Simulation summary

Compound  System  Method  Remark  Result
an extra Rh atom in hydrogenated amorphous silicon carbonitride (SiCN:H) with 39% H  charge +1, Fermi level at mid-gap, mean over cells' lowest sites  DD-PBE0 on r²SCAN geometries  not checked against measurements; the glass is a bond-switching model; the glass settled further in some cells  solution energy (against a free Rh atom) -2.74 eV
low quartz (silica)  beryllium replacing silicon, charge -1, spin 1/2, about C1 symmetry, nucleus: O with 1 Si at 1.61 Å and 1 Be at 1.65 Å, with the most spin  DD-PBE0 on HSE06 geometries  the sign means little, as η is near 1  quadrupole coupling eQVzz/h of ¹⁷O 8.37 MHz
polar o-HfO2 with 18.8% of the cations replaced by Sb and 4.69% of the O sites left vacant as compensation  stress-free, one quasi-random Hf26Sb6O61 cell, uniform polarization reversal with oxygen crossing the cation planes, through Pbcm  PBEsol  the same calculation in r2SCAN+rVV10 missed its lab check; real films switch at far lower fields  intrinsic coercive field from the path's steepest slope (forward) 18.0 MV/cm; intrinsic coercive field from the path's steepest slope (backward) 13.7 MV/cm
fragmentation of gaseous SOBr2⁺ to SBr2⁺ and a neutral O atom  -  ωB97M-V//ωB97X-D3(BJ)  not checked against measurements  dissociation energy at 0 K 3.06 eV
reaction Hf(N(CH3)2)2* → Hf(CH3NCH2)(N(CH3)2)* + H* on Si-terminated HfSi(210) (axes b < c < a)  -  optB88-vdW//rev-vdW-DF2  this method puts whole depositions too far uphill  reaction energy (each species adsorbed separately) 0.06 eV
acetylacetonate release AlH(acac)* → AlH* + acac* on rhodium (111)  acac: acetylacetonate  harmonic transition-state theory on r²SCAN+rVV10//rev-vdW-DF2  the same calculation in rev-vdW-DF2 missed its lab check on barriers; the slab's lower magnetic state isn't used  log10 of the forward rate constant in s⁻¹ (200 °C) -5.7; log10 of the forward rate constant in s⁻¹ (300 °C) -2.8; log10 of the forward rate constant in s⁻¹ (400 °C) -0.7; log10 of the backward rate constant in s⁻¹ (300 °C, per site at unit coverages) 10.5
gas-phase reaction MgCp2 + NH3 → MgCp(NH2) + CpH  -  transition-state theory on r²SCAN-D4//PBE0-D3(BJ)  not checked against measurements; the saddle lies below the separated products; the barrier from the reactants' complex may be much higher  log10 of the rate per molecule in s⁻¹ under 100 Pa of the co-reactant (200 °C) -4.8; log10 of the rate per molecule in s⁻¹ under 100 Pa of the co-reactant (300 °C) -3.4; log10 of the rate per molecule in s⁻¹ under 100 Pa of the co-reactant (400 °C) -2.3
F_O in a-InGaZnO4 (cooling rate 270 K/ps)  mean over sites, Fermi level at the conduction band minimum, against ½F2 and ½O2  HSE06  a learned potential made the glass; not checked against measurements  formation energy (charge +1) -0.73 eV
gaseous Ta(NEtMe)3⁻  doublet, anion of: tris(ethylmethylamido)tantalum  ωB97X-D3(BJ)  the ion is at best metastable  zero-point energy 8.940 eV
the gas-phase reaction GeH → Ge + H  -  a collision-limit estimate on ωB97M(2)//PBE0-D3(BJ)  not checked against measurements  log10 of an upper bound on the high-pressure rate constant in s⁻¹ (200 °C) -15.0; log10 of an upper bound on the high-pressure rate constant in s⁻¹ (300 °C) -9.8; log10 of an upper bound on the high-pressure rate constant in s⁻¹ (400 °C) -6.1
Si(110) surface with all other sites capped by H  band of the rock of NH2 bonded to Si (one mode per cell) at the reacting site after the step NH3(g) → NH2* + H* (at two bonded surface atoms (bare Si and bare Si)), 1.3 nm² cell  PBEsol  the product may have lower forms  harmonic wavenumber 816 cm-1
hydroxylated monoclinic HfO2(-111), with 2.3 terminal OH and 2.3 bridging OH per nm²  F atom (bonded to C, and to Hf of the surface) of intact adsorbed CHF3, coverage 0.76 per nm²  r²SCAN+rVV10  -  bond length F-C 1.39 Å; bond length F-Hf (to the surface) 2.45 Å; height above the adsorbate-free surface's top heavy atom 0.6 Å
amorphous phase of In-Ga-Zn-O with 5:1:3 cation stoichiometry  O atom (bonded to 1 In, 1 Ga and 1 Zn; 2.84 Å from the defect) at an O vacancy holding one H (charge +1; as H on metal; the missing O was bonded to 2 In, 1 Ga and 1 Zn; nearest metals Ga at 2.0 Å, In at 2.3 Å, In at 2.5 Å, Zn at 2.5 Å and In at 3.4 Å)  r²SCAN  not checked against measurements; a learned potential made the glass; without the cell's charged background, about 0.2 eV higher per unit of positive charge; with the core hole its sign may differ  initial-state O 1s binding-energy shift (relative to its element's mean in the defect-free film) 0.15 eV; initial-state O 1s binding-energy shift (relative to the same atom without the defect) 0.14 eV
surface reaction MoO2Cl2(ads) + H(ads) → MoO2Cl(ads) + HCl(ads) on Mo(321) bearing 10.8 preadsorbed H per nm²  1.11 nm² cell  harmonic transition-state theory on RPBE//rev-vdW-DF2  a pose with a barely broken bond is lower; an adsorbed state may be short-lived; it may split as it lands; the layer rearranges into a higher form than its reference, and a lower one may exist; only an estimate, as no saddle converged; may be too fast, as any rise to the separated fragments isn't counted  log10 of the forward rate constant in s⁻¹ (200 °C, per site at unit coverages) -4.7; log10 of the forward rate constant in s⁻¹ (300 °C, per site at unit coverages) -1.3; log10 of the forward rate constant in s⁻¹ (400 °C, per site at unit coverages) 1.0
Si-N bond scission by aqueous NH3 in Si(OH)3-N(SiH3)2 (a model cluster for Si3N4)  3 further explicit waters, etchant at 1 mol/L, associative path  B3LYP-D4/C-PCM  this method missed its lab check; ωB97M-V's Si-N barriers are far below those from measured etch rates  Gibbs energy rise at 25 °C (between the two points that set ωB97M-V's barrier) 107.1 kJ/mol
atomic F adsorbed on bare Ag(111)  coverage 0.87 per nm²  rev-vdW-DF2  -  shortest bond from adsorbate F to surface Ag 2.32 Å
porous methylated silica glass (SiCOH) containing two CH3 groups per three Si (modeled by Si27C18O45H54)  reaction Si-O + HCl → Si-Cl + H-O of one molecule with one Si-O bond, at one 1.62 Å bond picked as typical, with the attacked Si bonded to 3 O and 1 C, and the leaving O to 2 Si at an angle of 150° to the bond  r²SCAN+rVV10  not checked against measurements; the glass is a bond-switching model  energy of the molecule beside the bond before it reacts (relative to the free gas and the empty glass) -0.42 eV
amorphous organosilicate dielectric (SiCOH) with a CH2 bridge fraction of 0.25 (model composition Si32C16O48H32)  one N2 molecule, at one cell's lowest site, centred 3.03 Å from the nearest atom of the undisturbed glass, closest contact N to H 2.81 Å  rev-vdW-DF2 on r²SCAN+rVV10 geometries  not checked against measurements; the glass is a bond-switching model  solution energy (from the free gas, negative if bound) -0.25 eV
amorphous phase of In-Ga-Zn-O with 2:1:1 cation stoichiometry  Zn atom (bonded to 4 O at 1.92 to 2.14 Å), defect-free, quenched sample 4  r²SCAN with semicore states  such values missed their lab check; a learned potential made the glass  quadrupole coupling C_Q of ⁶⁷Zn 22.0 MHz
β-Si3N4(10-10) with 4.5 NH2 and 4.5 NH per nm²  Hf atom (bonded to 4 Cl, and to 2 N of the surface) of intact adsorbed HfCl4, coverage 0.76 per nm²  HSE06 ΔSCF on r²SCAN+rVV10 geometries  its lab check passed, but had no case like this; its calibration, in a metal, may not carry over; less sure for a transition metal in a compound  core-level Hf 4f7/2 binding energy (from the vacuum level of the adsorbate-free surface, calibrated to one measured line) 21.12 eV
reaction Si(CH3)2(OC(CF3)(CHC(CF3)(O)))* → hfac* + Si(CH3)2* on Ir(111)  hfac: hexafluoroacetylacetonate  RPBE//rev-vdW-DF2  -  activation barrier from the adsorbed reactant 0.42 eV
the gas-phase dissociative electron attachment e⁻ + NiF(OH) → Ni(OH) + F⁻  -  B2GP-PLYP-D3(BJ)//ωB97X-D3(BJ)  not checked against measurements; spin-contaminated; an electronic state is unsure  thermochemical threshold energy at 0 K 2.11 eV
wurtzite GaN with Ca on 16.7% of the cation sites and Hf on 16.7% of the cation sites  stress-free, one quasi-random Ga32Ca8Hf8N48 cell, single domain  r²SCAN+rVV10  not checked against measurements  piezoelectric constant e33 1.42 C/m²; piezoelectric constant e31 -0.59 C/m²; piezoelectric constant e15 -0.30 C/m²; piezoelectric constant e31,f of a clamped film -1.31 C/m²
breaking of the silicon-silicon bond in SiH(SiH3)(OH)-SiH3 (a molecular model of silicon) by the F⁻ ion in water  3 further explicit waters, etchant at 1 mol/L, associative path  ωB97M-V/SMD//B3LYP-D4  this method missed its lab check; the change with temperature is unreliable; rough, as its top isn't a saddle  Gibbs energy barrier at 80 °C (largest rise from the reactants or any minimum reached first) 65.9 kJ/mol; log10 of the Eyring rate per bond in s⁻¹ (80 °C, 1 mol/L of etchant) 3.1
SiClF2(a) → SiF2(a) + Cl(a) on the (110) face of CsCl-prototype RuSi terminated by both Ru and Si  -  rev-vdW-DF2  not checked against measurements  reaction energy (each species adsorbed separately) 0.48 eV
gaseous TiMe3⁻  triplet, anion of: trimethyltitanium  ωB97X-D3(BJ)  a ground state's spin is unsure  Hirshfeld charge on the Ti atom 0.22 e; Hirshfeld charge on each methyl ligand -0.41 e; Hirshfeld spin population on the Ti atom 1.85; Hirshfeld spin population on each methyl ligand 0.06
a free-standing (010) film of 6 cation layers cut from polar orthorhombic (Pca21) ZrO2  polar axis c, with 1 H2O taken up on each face per 27 Å² cell  PBEsol on r²SCAN+rVV10 geometries  not checked against measurements; sensitive to the arrangement of H  magnitude of the difference between its faces' vacuum levels 0.00 eV
amorphous ternary oxide containing gallium and zinc in a mole ratio of 2 to 1  O atom (bonded to 3 Ga at 1.85 to 2.01 Å), defect-free, quenched sample 1  r²SCAN  such values missed their lab check; a learned potential made the glass  quadrupole coupling C_Q of ¹⁷O 4.82 MHz; field-gradient asymmetry η 0.76
orthorhombic (Pca2_1) Hf0.5Zr0.5O2(111) ferroelectric capacitor with Ru(0001) electrodes at zero bias  6 cation planes thick, ordered alloy, hcp Ru strained to fit the film, abrupt single-domain model, polarization counted from cubic fluorite, with 1/2 O removed for each outermost cation at its top interface, polarized away from the top interface  RPBE on r²SCAN+rVV10 geometries  the same calculation in HSE06 missed its lab check  electron barrier (interface that the polarization points away from) 1.42 eV; electron barrier (interface that the polarization points toward) 1.78 eV; hole barrier (interface that the polarization points away from) 2.69 eV; hole barrier (interface that the polarization points toward) 2.33 eV
F adatom on the Ru(0001) surface with an initial O areal density of 9.8 nm⁻²  1.02 nm² cell  RPBE//rev-vdW-DF2  the same calculation in rev-vdW-DF2 missed its lab check on clean surfaces  adsorption energy (negative if bound) -3.37 eV; change in adsorption energy from the clean surface (positive if weaker) 0.37 eV
bare Co(0001)  O atom (in CO; bonded to C) of the adsorbed product of the step Ru(dmbd)(CO)3 → Ru(dmbd)(CO)2* + CO* (dmbd = 2,3-dimethylbutadiene), coverage 1.19 per nm²  PBEsol ΔSCF on r²SCAN+rVV10 geometries  its lab check passed, but had no case like this; the product may have lower forms  core-level O 1s binding energy (from the Fermi level, calibrated to one measured line) 530.83 eV
amorphous Si44N62H26 (a model of SiN:H at 20 at.% H concentration)  reaction Si-H + H2 → Si-H + H2 of one molecule with one Si-H bond, lowest found in a search over such bonds  PBE0-D3(BJ) on r²SCAN+rVV10 geometries  the same calculation in r2SCAN+rVV10 missed its lab check on reaction energies; the glass is a bond-switching model; an exchange, so it measures only a rearrangement of the glass  reaction energy (from the free gas and the empty glass, with the by-product removed to the gas, negative if favourable) 0.00 eV